crystal, symmetry, theory, remark, result
Bi2Sr2CdCu2O8, I4/mmm, r²SCAN+rVV10, doubtful, DOS within ~0.4 eV of E_F 0.159 states/eV per atom
indium gallium aluminum oxide In3GaAl4O12, R3, HSE06@PBE, -, "calculated direct gap E_g,dir 4.364 eV"